* non-symmetric 44° grain boundary on (0 1 -3)_1/(0 2 -1)_2 in NiSi of the MnP type: r2SCAN + Landauer transport (remark: this method missed its lab check on pure metals' clean boundaries; may not be converged) specific resistance 2.04 fΩ m², mean electron reflection probability (incident from the (0 1 -3) grain) 50.3 %, mean electron reflection probability (incident from the (0 2 -1) grain) 55.1 %, Landauer conductance per area 0.2583 ×10¹⁵ S/m²
* non-crystalline SiO₂ with 4.1 surface OH groups per square nanometer, bis(tert-butylimido)bis(dimethylamido)molybdenum adsorbed, 1.45 nm² cell, gas at 10 Pa: transition-state theory on r2SCAN+rVV10 (remark: not checked against measurements; one patch of a glass that a learned potential made; the slab has a lower form) log10 of the equilibrium fractional coverage by the intact molecule, ignoring reactions (250 °C) -4.8